Within Stillinger-Weber (force field), the (11$\bar{2}$0) facet of Zn$_{4}$CdSe$_{5}$ (space group R3m) (8.2 Å thick film) is found to have a surface energy of 0.9 J/m2. The (001) facet of B1 CsI (15.3 Å thick film) was studied in PBEsol, where its surface energy equals 0.1 J/m2. The (110) surface of NbO (space group Pm-3m) (4.0 Å film) was studied in MACE-MPA-0 (machine-learned potential), where its surface energy equals 2.4 J/m2. The (11$\bar{2}$0) facet of Al$_{2}$GaIn$_{2}$Sb$_{5}$ (space group R3m) (9.0 Å thick film) was studied in PBE, where its surface energy equals 0.4 J/m2.